Calculated properties

At the HSE06 level, Pb4BiSbBr2 [P2/m] (remark: doubtful: it includes the strain energy of another functional's geometry) shows an E_form of -0.4 eV/atom.